First-principles data

Q: What does HSE06 (partly with r2SCAN force constants) + T-matrix and Boltzmann transport give for K on Si's site in 3C-SiC (F-43m) (charge +1, 2 unpaired electrons, no free-carrier scattering, 1e20 defects/cm³) (remark: the same calculation in r2SCAN missed its lab check on dopants that give free carriers; the defect's scattering is probably a little low; leaves out scattering by the defect's spin or reorientation; may not be converged in the phonon mesh)?
A: The lattice thermal conductivity κ_L at room temperature including only the force-constant perturbation of the defect is 214 W/(m K).